DFT results

* Tl2MnNp2Se6 (thallium manganese neptunium selenide) (space group C2/m): r²SCAN+rVV10 ΔE to next VB (same spin) 0.06 eV
* Ba4GaIr2O10 (barium gallium iridium oxide) (space group Cmc21): r2SCAN meta-GGA ΔE to next VB (same spin) 0.00 eV
* Sr2Cu(AsO4)2 (space group C2/m): r2SCAN meta-GGA ΔE to next VB (same spin) 0.58 eV
* AgCoF3 (silver cobalt fluoride) (space group C2/m): r²SCAN+U ΔE to next VB (same spin) 0.10 eV
* orthorhombic rubidium ferrite: r²SCAN+U ΔE to next VB (same spin) 0.00 eV
* SrCo3(P2O7)2 (space group P21/c): r²SCAN+U ΔE to next VB (same spin) 0.09 eV
* Li2CeCmMo4O16 (space group P-4): r²SCAN+U ΔE to next VB (same spin) 2.13 eV, depth of the opposite-spin valence-band top below the VBM 2.78 eV
* Tl3NiMn2F9 (thallium nickel manganese fluoride) (space group P-3m1): r²SCAN+U ΔE to next VB (same spin) 0.00 eV
* Cs3CeBi2S6 (cesium cerium bismuth sulfide) (space group C2/m): r²SCAN+rVV10 ΔE to next VB (same spin) 1.61 eV, depth of the opposite-spin valence-band top below the VBM 1.63 eV
* NaPt(SO4)2 (space group C2/m): r2SCAN meta-GGA ΔE to next VB (same spin) 0.24 eV
* CoSbF5 (space group C2/c): r²SCAN+U ΔE to next VB (same spin) 0.09 eV
* Tl2Y2US6 (thallium yttrium uranium sulfide) (space group C2/m): r²SCAN+rVV10 ΔE to next VB (same spin) 0.00 eV
* Fr2MnCl6 (space group Fm-3m): r²SCAN+U+rVV10 ΔE to next VB (same spin) 0.00 eV
* LiSc2Br6 (lithium scandium bromide) (space group C2/c): r²SCAN+rVV10 ΔE to next VB (same spin) 2.87 eV
* KTlFe2Br8 (potassium thallium iron bromide) (space group P-1): r²SCAN+U+rVV10 ΔE to next VB (same spin) 0.00 eV
* BaSrVF6 (barium strontium vanadium fluoride) (space group P-31c): r²SCAN+U ΔE to next VB (same spin) 0.00 eV
* Ba3NiGe2O8 (space group P-3m1): r²SCAN+U ΔE to next VB (same spin) 0.00 eV
* FeIn2TeSe3 (space group P1): r²SCAN+rVV10 ΔE to next VB (same spin) 0.68 eV
* Ce3WO6Cl3 (space group P63/m): r²SCAN+U ΔE to next VB (same spin) 0.00 eV, depth of the opposite-spin valence-band top below the VBM 2.26 eV
* Mg2In3CrS8 (magnesium indium chromium sulfide) (space group R-3m): r2SCAN meta-GGA ΔE to next VB (same spin) 0.00 eV
* TlCaUCl6 (thallium calcium uranium chloride) (space group P-31c): r²SCAN+U ΔE to next VB (same spin) 0.00 eV, depth of the opposite-spin valence-band top below the VBM 2.44 eV
* SrCaFe2O5 (strontium calcium iron oxide) (space group Pna21): r²SCAN+U ΔE to next VB (same spin) 0.00 eV
* Li2UGeTe4 (space group P2/m): r²SCAN+rVV10 ΔE to next VB (same spin) 0.25 eV
* Mn2CrTaO6 (manganese chromium tantalum oxide) (space group R3): r²SCAN+U ΔE to next VB (same spin) 0.00 eV
* RbCoAlCl6 (rubidium cobalt aluminum chloride) (space group C2): r²SCAN+U+rVV10 ΔE to next VB (same spin) 0.02 eV
* PuHfO3 (plutonium hafnium oxide) (space group Pnma): r2SCAN meta-GGA ΔE to next VB (same spin) 0.00 eV
* CsFe(CO3)2 (space group R-3): r²SCAN+U ΔE to next VB (same spin) 0.04 eV
* K2FeF5·H2O (space group C2/c): r²SCAN+U ΔE to next VB (same spin) 0.26 eV
* Li4NiSi2O7 (space group P1): r²SCAN+U ΔE to next VB (same spin) 0.06 eV
* Cu2Ge(PO4)2(OH)2·4H2O (space group P21/c): r2SCAN meta-GGA ΔE to next VB (same spin) 0.00 eV
* NaGe2VO6 (space group C2/c): r²SCAN+U ΔE to next VB (same spin) 0.02 eV
* KMnAsCl6 (space group P312): r²SCAN+U+rVV10 ΔE to next VB (same spin) 0.00 eV